Simulation summary

Crystal & Space group & Functional & Computed bandgap [eV] \\
\hline
ZrBaTe$_{3}$ & No. 62 & DFT-HSE06 & 0.3 \\
CO2 & Cmce & DFT-HSE06 & 8.4 \\
MnLi$_{2}$N$_{2}$ & No. 72 & r2SCANh & 1.5 \\
ordered Mg$_{0.4}$Cd$_{0.6}$Se & No. 36 & DFT-HSE06 & 2.4 \\
LaSc$_{3}$Nb$_{4}$P$_{8}$O$_{48}$S$_{4}$ & No. 1 & r2SCANh & 4.0 \\
BaSrZr2O6 & P4/mmm & an optimally tuned hybrid with spin-orbit coupling & 5.5 \\
Hf4Zn2N & Fd-3m & r2SCAN+rVV10 & 0.0 \\
lead scandium antimonate (Pb$_{2}$ScSbO$_{6}$) & No. 44 & DFT-HSE06 & 4.0 \\